DFT results

Compound, System, Method, Remark, Initial-state contribution to the O 1s binding energy shift from the average over O atoms in the defect-free film [eV], "O 1s binding energy shift in the initial-state approximation, relative to the same atom without the defect [eV]"
amorphous oxide with a metal composition of In:Ga:Zn = 4:1:1, "O atom (bonded to 3 In and 1 Ga; 2.84 Å from the defect) at an O vacancy holding one H (charge -1; as H on metal; the missing O was bonded to 3 In; nearest metals In at 1.4 Å, In at 2.2 Å, In at 2.6 Å, In at 3.6 Å and Ga at 3.8 Å)", r2SCAN meta-GGA, "not checked against measurements; a learned potential made the glass; metals trap two of the electrons, and in HSE06 such forms are almost never as stable as charge +1; includes a lasting rearrangement of the glass; without the cell's charged background, about 0.2 eV higher per unit of positive charge; with the core hole its sign may differ", 0.33, 0.08
non-crystalline InGaZnO4 formed by cooling at 3 kelvin per picosecond, "O atom (bonded to 2 Ga and 2 Zn; 3.17 Å from the defect) at an O vacancy (charge +2; the missing O was bonded to 2 In and 1 Ga; nearest metals Ga at 2.3 Å, In at 2.5 Å, Zn at 2.6 Å, In at 2.9 Å and Zn at 3.2 Å)", r2SCAN meta-GGA, "not checked against measurements; a learned potential made the glass; includes a lasting rearrangement of the glass; without the cell's charged background, about 0.2 eV higher per unit of positive charge; with the core hole its sign may differ", 0.22, 0.09